Computed values

[HSE06//r2SCAN+rVV10] initially bare Si0.5Ge0.5(100), with buckled dimers (p(2×2)), after adsorbing 9.8 F per nm², removal of one surface atom as SiF4(g), 1.23 nm² supercell (remark: not checked against measurements; a rebuilt layer, which a real surface needn't reach; an upper bound; one random arrangement of the alloy): removal energy (at the easiest site found, with any ligands taken from the surface) = 1.11 eV
[rev-vdW-DF2//r2SCAN+rVV10] initially bare Cu(100), after adsorbing 1.0 H per nm², removal of one surface atom as Cu(g), 1.01 nm² cell (remark: not checked against measurements; an upper bound): removal energy (at the easiest site found, with any ligands taken from the surface) = 4.01 eV
[rev-vdW-DF2//r2SCAN+rVV10] Cl-covered InP(110) at a coverage of 5.4 Cl atoms/nm², starting from the clean surface, removal of one surface atom as PCl3(g), 1.47 nm² supercell (remark: not checked against measurements; a rebuilt layer, which a real surface needn't reach; an upper bound): removal energy (at the easiest site found, with any ligands taken from the surface) = 2.79 eV
[HSE06//r2SCAN+rVV10] F-adsorbed Si(100) (θ = 1.7 F/nm², clean starting surface: p(2×2), buckled dimers), removal of one surface atom as SiF(g), 1.18 nm² supercell (remark: not checked against measurements; an upper bound): removal energy (at the easiest site found, with any ligands taken from the surface) = 5.69 eV
[rev-vdW-DF2//r2SCAN+rVV10] Br-adsorbed Ge(100) (θ = 9.4 Br/nm², clean starting surface: p(2×2), buckled dimers), removal of one surface atom as GeBr4(g), 1.28 nm² supercell (remark: not checked against measurements; a rebuilt layer, which a real surface needn't reach; an upper bound): removal energy (at the easiest site found, with any ligands taken from the surface) = 0.27 eV
[rev-vdW-DF2//r2SCAN+rVV10] bare W(110) following fluorine adsorption, 4.7 × 10¹⁴ cm⁻² F added, removal of one surface atom as WF4(g), 0.85 nm² supercell (remark: not checked against measurements; an upper bound): removal energy (at the easiest site found, with any ligands taken from the surface) = 6.95 eV
[RPBE//r2SCAN+rVV10] clean (101) surface of anatase TiO₂ with 3.4 O nm⁻² exchanged for Br at a ratio of 2 Br per O, removal of one surface atom as TiBr4(g), 1.16 nm² supercell (remark: not checked against measurements; an upper bound): removal energy (at the easiest site found, with any ligands taken from the surface) = -0.51 eV
[rev-vdW-DF2//r2SCAN+rVV10] O-covered TiN(100) at a coverage of 22.4 O atoms/nm², starting from the clean surface, removal of one surface atom as Ti(g), 0.71 nm² supercell (remark: not checked against measurements; a rebuilt layer, which a real surface needn't reach; an upper bound; the slab may be too thin): removal energy (at the easiest site found, with any ligands taken from the surface) = 10.23 eV
[r2SCAN+rVV10] rearranged form of bare β-Ga2O3(010), after adsorbing 15.3 HF per nm², removal of one surface atom as H2O(g), 1.37 nm² cell (remark: not checked against measurements; a rebuilt layer, which a real surface needn't reach; an upper bound): removal energy (at the easiest site found, with any ligands taken from the surface) = 0.86 eV
[RPBE//r2SCAN+rVV10] bare Mo(100) following nitrogen adsorption, 10.1 × 10¹⁴ cm⁻² N added, removal of one surface atom as Mo(g), 0.79 nm² supercell (remark: not checked against measurements; a rebuilt layer, which a real surface needn't reach; an upper bound; r2SCAN+rVV10's magnetism here may be an artefact): removal energy (at the easiest site found, with any ligands taken from the surface) = 6.19 eV
[RPBE//r2SCAN+rVV10] previously adsorbate-free (100) face of MgO loaded with 11.4 HF per square nanometer, removal of one surface atom as MgF2(g), 1.41 nm² supercell (remark: not checked against measurements; a rebuilt layer, which a real surface needn't reach; an upper bound): removal energy (at the easiest site found, with any ligands taken from the surface) = 4.31 eV
[rev-vdW-DF2//r2SCAN+rVV10] hydroxylated monoclinic HfO2(001), with 7.6 bridging OH per nm², after adsorbing 3.8 HCl per nm², removal of one surface atom as H2O(g), 1.05 nm² cell (remark: not checked against measurements; an upper bound): removal energy (at the easiest site found, with any ligands taken from the surface) = 1.37 eV
[HSE06//r2SCAN+rVV10] initially clean monoclinic ZrO₂(1̄11) with 5.3 O per nm² each replaced by 2 F, removal of one surface atom as ZrF4(g), 1.33 nm² supercell (remark: not checked against measurements; an upper bound): removal energy (at the easiest site found, with any ligands taken from the surface) = 3.54 eV
[RPBE//r2SCAN+rVV10] bare Ag(111) following chlorine adsorption, 13.9 × 10¹⁴ cm⁻² Cl added, removal of one surface atom as Ag(g), 0.86 nm² supercell (remark: not checked against measurements; a rebuilt layer, which a real surface needn't reach; an upper bound): removal energy (at the easiest site found, with any ligands taken from the surface) = 2.23 eV
[r2SCAN+rVV10] N-covered NiAl(110) at a coverage of 1.1 N atoms/nm², starting from the clean surface, removal of one surface atom as Ni(g), 0.92 nm² supercell (remark: not checked against measurements; an upper bound): removal energy (at the easiest site found, with any ligands taken from the surface) = 5.58 eV
[rev-vdW-DF2//r2SCAN+rVV10] initially bare Y₂O₃(111) slab in the bixbyite structure with 6.2 O/nm² removed and 2 Cl added in place of each, removal of one surface atom as YCl3(g), 1.94 nm² supercell (remark: not checked against measurements; a rebuilt layer, which a real surface needn't reach; an upper bound): removal energy (at the easiest site found, with any ligands taken from the surface) = 2.24 eV
[rev-vdW-DF2//r2SCAN+rVV10] hydroxylated wurtzite ZnO(0001), with 5.6 bridging OH per nm², after replacing 3.7 OH per nm² by F, removal of one surface atom as ZnF2(g), 1.08 nm² cell (remark: not checked against measurements; an upper bound; the polar slab has an unscreened field): removal energy (at the easiest site found, with any ligands taken from the surface) = 3.63 eV
[rev-vdW-DF2//r2SCAN+rVV10] initially bare amorphous InGaZnO4, after replacing 6.0 O per nm² by 2 F each, removal of one surface atom as InF3(g), 1.16 nm² cell (remark: not checked against measurements; an upper bound; one patch of a glass that a learned potential made): removal energy (at the easiest site found, with any ligands taken from the surface) = 4.68 eV
[HSE06//r2SCAN+rVV10] diamond(100)(2×1) + 15.8 H/nm², adsorbed on the bare symmetric-dimer surface, removal of one surface atom as CH(g), 1.01 nm² supercell (remark: not checked against measurements; an upper bound; r2SCAN+rVV10's magnetism here may be an artefact): removal energy (at the easiest site found, with any ligands taken from the surface) = 11.14 eV
[RPBE//r2SCAN+rVV10] bare Al(100) following hydrogen adsorption, 25.1 × 10¹⁴ cm⁻² H added, removal of one surface atom as AlH(g), 1.27 nm² supercell (remark: not checked against measurements; a rebuilt layer, which a real surface needn't reach; an upper bound): removal energy (at the easiest site found, with any ligands taken from the surface) = 2.69 eV
[rev-vdW-DF2//r2SCAN+rVV10] Ru(0001), with a quarter layer of O in hcp hollows (2×2), after adsorbing 23.8 F per nm², removal of one surface atom as RuO2F2(g), 1.01 nm² cell (remark: not checked against measurements; a rebuilt layer, which a real surface needn't reach; an upper bound): removal energy (at the easiest site found, with any ligands taken from the surface) = 3.63 eV
[HSE06//r2SCAN+rVV10] initially bare AlN(10-10), after adsorbing 8.6 Cl per nm², removal of one surface atom as AlCl3(g), 0.93 nm² cell (remark: not checked against measurements; a rebuilt layer, which a real surface needn't reach; an upper bound): removal energy (at the easiest site found, with any ligands taken from the surface) = 0.27 eV
[rev-vdW-DF2//r2SCAN+rVV10] rearranged form of bare C54-TiSi2(001), after adsorbing 11.5 Cl per nm², removal of one surface atom as TiCl4(g), 1.57 nm² supercell (remark: not checked against measurements; a rebuilt layer, which a real surface needn't reach; an upper bound): removal energy (at the easiest site found, with any ligands taken from the surface) = 0.48 eV
[RPBE//r2SCAN+rVV10] MoS₂ monolayer with an H adatom density of 1.4 nm⁻², removal of one surface atom as SH(g), 1.40 nm² supercell (remark: not checked against measurements; an upper bound): removal energy (at the easiest site found, with any ligands taken from the surface) = 1.97 eV
[r2SCAN+rVV10] hydrogen-modified NiSi(010) (initially bare, 10.6 adsorbed H/nm², Pnma indexing with b as the smallest lattice constant), removal of one surface atom as Ni(g), 1.13 nm² supercell (remark: not checked against measurements; a rebuilt layer, which a real surface needn't reach; an upper bound; the starting surface has a lower form): removal energy (at the easiest site found, with any ligands taken from the surface) = 5.70 eV
[HSE06//r2SCAN+rVV10] free-OH-terminated a-SiO₂ with 0.7 HCl/nm² adsorbed (rearranged structure), removal of one surface atom as H2O(g), 1.45 nm² supercell (remark: not checked against measurements; a rebuilt layer, which a real surface needn't reach; an upper bound; one patch of a glass that a learned potential made): removal energy (at the easiest site found, with any ligands taken from the surface) = 4.51 eV